Simulation summary

W2MoSi6 (space group C222), +0.8% biaxial strain in the (001) plane | DFT (PBE) | first-shell W bond distance (max.) 2.706 Å | strain along the (001) plane normal -0.512 %
Ti$_{2}$WMoSi$_{4}$ (titanium tungsten molybdenum silicide) (space group Pmm2), (001)-plane biaxial strain: -1.5% | DFT (PBEsol) | first-shell W bond distance (max.) 3.004 Å | strain along the (001) plane normal 2.031 %
WPdSi (space group Pnma), +1% biaxial strain in the (001) plane | DFT (PBE) | first-shell W bond distance (max.) 3.274 Å | strain along the (001) plane normal -0.979 %
Hf-Ti-W-Mo compound HfTiW$_{2}$Mo$_{2}$ (space group Imm2), (001)-plane biaxial strain: +1% | DFT (PBEsol) | first-shell W bond distance (max.) 2.675 Å | strain along the (001) plane normal -1.097 %
ordered W$_{0.25}$Mo$_{0.75}$Te$_{2}$ (space group Pm), under an applied pressure of 4 GPa | PBE+D3(BJ) | first-shell W bond distance (max.) 2.839 Å | (V − V$_{0}$)/V$_{0}$ -5.999 %
W-Re compound WRe$_{7}$ (space group Pmmm) | DFT (PBEsol) | first-shell W bond distance (max.) 2.789 Å
WMoS2Se2 (space group Pm), +3% uniaxial strain along [100] | PBE+D3(BJ) | first-shell W bond distance (max.) 2.548 Å | average lateral strain -0.633 %
TiW3 (space group C2/m), -2% uniaxial strain along [010] | DFT (r2SCAN) | first-shell W bond distance (max.) 3.212 Å | average lateral strain 0.693 %
ordered WGe$_{0.5}$Si$_{1.5}$ (space group Amm2) | DFT (PBEsol) | first-shell W bond distance (max.) 2.698 Å
Mo1 S1 Te3 W1 (space group Imm2), (010)-plane biaxial strain: -1% | rev-vdW-DF2 | first-shell W bond distance (max.) 2.729 Å | strain along the (010) plane normal 0.539 %
Td-WTe$_{2}$, -2% uniaxial strain parallel to [010] | PBE+D3(BJ) | first-shell W bond distance (max.) 2.806 Å | average lateral strain 0.753 %
alpha-WP$_{2}$, (010)-plane biaxial strain: +0.5% | DFT (PBEsol) | first-shell W bond distance (max.) 3.142 Å | strain along the (010) plane normal -0.287 %